According to LDA, orthorhombic Pca2_1 HfO2 with La and Y on 3.12% and 3.12% of the cation sites and compensating V_O on 1.56% of the O sites (stress-free cell, one SQS of composition Hf30LaYO63, uniform +P to -P reversal, polar ↔ spacer layers) (remark: the same calculation in r2SCAN+rVV10 missed its lab check; another path to the same state is lower; real films switch at far lower fields) has an intrinsic switching field from the maximum slope of the energy path, forward of 21.5 MV/cm and a homogeneous-switching coercive field from the path's steepest slope, backward of 16.7 MV/cm.
According to r2SCAN+rVV10, the reaction CH3* → CH3(g) (desorption of a radical) at a surface In atom at the trench's edge on otherwise pristine InAs(001)-(2×4)β2 (an adjacent As free of adsorbates, cell area 2.96 nm²) has a C–In bond length before bond breaking of 2.17 Å.